Computed values

r²SCAN+rVV10 predicts that the reaction Si-O + H2O → Si-OH + H-O of one molecule with one Si-O bond in organosilicate glass (SiCOH) with CH3/Si = 1 (Si22C22O33H66 model) (single site chosen for a low-energy transition state: bond length 1.62 Å, Si under attack with 3 O and 1 C neighbors, departing O with 2 Si neighbors and a bond angle of 152°) (remark: not checked against measurements; the glass is a bond-switching model) has an initial-state energy (molecule next to the bond) referenced to the free gas and the bare glass of -0.30 eV.

rev-vdW-DF2 on r²SCAN+rVV10 geometries gives the reaction Si-H + HCl → Si-Cl + H2 of one molecule with one Si-H bond in a-SiC:H with 42 at.% H (modeled as Si40C44H60) (one typical site, r(Si–H) = 1.51 Å, CN of attacked Si = 1 H + 3 C, CN of leaving H = 1 Si) (remark: not checked against measurements; the glass is a bond-switching model) an initial-state energy (molecule next to the bond) referenced to the free gas and the bare glass of 0.13 eV.

rev-vdW-DF2 on r²SCAN+rVV10 geometries gives the reaction Si-N + NH3 → Si-NH2 + H-N of one molecule with one Si-N bond in a-SiCN:H with 39 at.% H (modeled as Si36N22C28H54) (at one 1.79 Å bond selected for low product energy, attacked Si coordinated by 4 N, leaving N by 3 Si, Si–N–Si angles of 112° and 127° to the breaking bond) (remark: not checked against measurements; the glass is a bond-switching model) an initial-state energy (molecule next to the bond) referenced to the free gas and the bare glass of -0.38 eV.

r²SCAN on r²SCAN+rVV10 geometries predicts that the reaction Si-O + H2O → Si-OH + H-O of one molecule with one Si-O bond in amorphous-phase Na2Si2O5 (one scissile bond (1.57 Å, chosen for a low TS), attacked Si center bound to 4 O, leaving-group O to 1 Si and 3 Na at 92°, 100° and 147° to the scissile bond) (remark: not checked against measurements; a learned potential made the glass; other bonds change too; the search is unsure in glasses with a metal) has an initial-state energy (molecule next to the bond) referenced to the free gas and the bare glass of -0.55 eV.